| crystal | case | functional | remark | result |
|---|---|---|---|---|
| clean amorphous HfO2 after addition of HBr at 0.8 nm⁻² | recoil ejection of OH from the surface, whole OH group kicked along the outward surface normal, 2 O–Hf bonds to the surface, group's O atom 1.17 Å below the topmost atom, 1.19 nm² cell, 0 K | r²SCAN+rVV10 on r²SCAN geometries | not checked against measurements; a learned potential made the glass | unrelaxed removal energy of neutral OH (all atoms fixed) 6.64 eV |
| rearranged form of amorphous InGaZnO4 with OH, then modified (OH replaced by Br: 1.7 per nm²) | recoil ejection of Br from the surface, kick along the outward normal to the Br atom, which has 1 Br-Ga bond to the surface and lies 0.85 Å below the highest atom, 1.16 nm² cell at 0 K | HSE06 on r²SCAN geometries | not checked against measurements; a learned potential made the glass | energy required to fully detach neutral Br without re-optimisation of any atomic positions 3.94 eV |
| Si(110) with an on-top H monolayer (one per top Si) plus an additional 3.2 HF per nm² | recoil ejection of SiH2F from the surface, whole SiH2F group kicked along the outward surface normal, 1 Si–Si bond to the surface, group's Si atom 0.95 Å below the topmost atom, 1.25 nm² cell, 0 K | PBEsol on r²SCAN geometries | the same calculation in r2SCAN missed its lab check on differences between elements' cohesive energies | unrelaxed removal energy of neutral SiH2F (all atoms fixed) 3.14 eV |